Simulation summary

Formula & Space group & Case & Method & Remark & Result \\
\hline
MgPd3Cu2 & P-3m1 & +4.5% biaxial strain in the (10-10) plane & DFT (r2SCAN) & doubtful: two programs disagree under PBEsol & 193 nm refractive index 1.028 \\
CuNiS2 & P63/mmc & - & MACE-MPA-0 (machine-learned potential) & - & bulk modulus K 75 GPa \\
hexagonal VSi₂ & - & uniaxially strained by -1% along [0001] & MVS & - & average DOS within approximately ±0.2 eV of the Fermi level 0.480 states/eV per atom \\
Rb₂MnFeC₆N₆ & Fm-3m, No. 225 & uniaxially strained by -0.5% along [111] & DFT (r2SCAN) & - & mean atomic volume 15.6 A^3/atom \\
Hf₁₁Ru & Immm, No. 71 & -3.6% (010) biaxial strain, out-of-plane dimension fixed & DFT (r2SCAN) & - & mean nearest-neighbour (NN) spacing 2.808 Å; shortest Ru–X distance (X in the first shell) 2.657 Å; maximum distance from Ru to its first-shell neighbors 2.826 Å \\
CaLaGaSn & Amm2, No. 38 & - & DFT (PBEsol) & - & average DOS within approximately ±0.2 eV of the Fermi level 0.558 states/eV per atom; mean Fermi velocity ⟨vF⟩ 3.003 10⁵ m/s; isotropic shear modulus μ (Hill approximation) 29.51 GPa; Young's modulus (Voigt–Reuss–Hill average) 74.35 GPa; ν (Hill average) 0.260; longitudinal sound speed in the polycrystalline material 4.113 km/s \\
MnS₆F₂ & C2/m, No. 12 & - & MS2 & - & magnetization M 0.56 μB per atom \\
CeRhIn & P-62m & +0.75% biaxial strain in the (0001) plane & PET-OMat-S (machine-learned potential) & - & strain energy 0.854 meV atom⁻¹; mean in-plane normal stress in the tension-positive convention 0.813 GPa \\
TlBiS₂ & R3m, No. 160 & - & WC & - & directionally averaged hole effective mass (harmonic mean) 0.245 mₑ \\
Cu9In2Ge & P4/mmm & +2% biaxial strain in the (110) plane & optB88-vdW & - & average DOS within approximately ±0.4 eV of the Fermi level 0.309 states/eV per atom \\
TiTaNiCu₂ & P4/nmm, No. 129 & -3.6% (110) biaxial strain, out-of-plane dimension fixed & BLYP & - & calculated bandgap 0.00 eV \\
Ta₆NbMo₅ & Immm, No. 71 & - & DFT (PBEsol) & - & mean atomic volume 16.5 A^3/atom \\